First-principles data

Formula  Symmetry  System  Theory  Result
SrBi2O4  C2/m  S_O (site 2 of 4), site fraction 1/16  r²SCAN+rVV10  lattice parameter along the a axis 20.55 Å; unit-cell parameter b 4.307 Å; lattice parameter c 6.292 Å; average nearest-neighbor distance at the doped site 2.466 Å; change in average atomic volume 8.733 %
ZrSeTe  -  I_Se in a sheet, site fraction 1/12  r²SCAN  lattice parameter along the a axis 3.924 Å; thickness d from the bottommost to the topmost atom 3.685 Å; ⟨d⟩ from the doped site to its 3 NNs 3.076 Å; relative change in area per atom 0.032 %
TaWSi  -  film, in (010) orientation,, ~9 Å slab cut parallel to the {100} planes of the tetragonal parent structure  GGA-PBEsol  lattice parameter along the a axis 4.987 Å; unit-cell parameter b 6.023 Å; nearest-neighbor distance averaged over all atoms 2.535 Å; thickness d from the bottommost to the topmost atom 7.548 Å
CdI2-type ZrTe2  -  Hf_Zr, site fraction 1/9  r²SCAN+D3(BJ)  lattice parameter along the a axis 3.983 Å; lattice parameter c 6.719 Å; ⟨d⟩ from the doped site to its 6 NNs 2.878 Å; change in average atomic volume -0.037 %